{"compound": "Cu(111) (bare) versus SiOCH, represented by methylated amorphous SiO2 with 2.8 Si–CH3 and 1.4 OH per nm²", "system": "initial uptake of TaCl5 after the inhibitor (dimethylamino)trimethylsilane (100 Pa; a layer with a one-molecule gap in each cell wherever it stays, which leaves SiOCH with none), precursor at 10 Pa", "method": "transition-state theory on r2SCAN+rVV10 (no better than guessing on published processes)", "remark": "this method missed its lab check on sticking probabilities; first steps on ideal surfaces, not a film's selectivity; one patch of a glass that a learned potential made; the limits are for a further step that takes 1 s or no time; the slab may have a lower form; this approach missed its lab check on selectivity", "lower limit of log10 of the uptake rate on Cu(111) over that on SiOCH (400 °C)": -0.2, "lower limit of log10 of the uptake rate on Cu(111) over that on SiOCH (550 °C)": -2.3, "upper limit of log10 of the uptake rate on Cu(111) over that on SiOCH (400 °C)": 2.0, "upper limit of log10 of the uptake rate on Cu(111) over that on SiOCH (550 °C)": 2.5}